Calculated properties

When a Pt substitutional on Ni in monoclinic FeNi4 (space group C2/m) (1 in 24) is calculated with PET-OMat-S (machine-learned potential), the substitution energy E_sub is -0.2 eV. When a Pb substitutional on Al (site 1 of 2) in monoclinic AlAs3GaIn (space group Pm) (1 in 4) is calculated with AM05 (remark: doubtful: it includes the strain energy of another functional's geometry), the substitution energy E_sub is 1.6 eV. When a Ga substitutional on Al in AlCTi2 MAX phase (space group P6_3/mmc) (1 in 8) is calculated with PET-MAD-S 1.6 (machine-learned potential), the substitution energy E_sub is -0.2 eV. When a Sb substitutional on Ge (3-fold site) in trigonal Ge2SeSnTe2 (space group P3m1) (1 in 8) is calculated with PET-OMat-S (machine-learned potential), the substitution energy E_sub is 0.4 eV. We ran rVV10 on Sb substituting for Se in WVSe2Te2 (space group P-6m2) (1 in 8) and found that its substitution energy E_sub is 1.7 eV. We ran PET-OMat-S (machine-learned potential) on a Cd substitutional on Ga (site 2 of 4) in trigonal Ga4N3P (space group P3m1) (1 in 16) and found that its substitution energy E_sub is 1.3 eV. We ran MACE-MPA-0 (machine-learned potential) on a Sn substitutional on Sc (next to 4 S and 2 Se) in a sheet of ordered Sc2S1.5Se1.5 (1 in 8) and found that its substitution energy E_sub is 3.5 eV. When a Zn substitutional on Ga (site 2 of 3) in cubic ordered PtAl0.25Ga1.75 (space group P-43m) (1 in 28) is calculated with r2SCAN (remark: doubtful), the substitution energy E_sub is 0.3 eV.